First-principles data

According to MS-PBEl, Ba1 Si1 Te3 (#2) (remark: doubtful) has a reciprocal of the direction-averaged inverse hole effective mass of 0.959 m_0.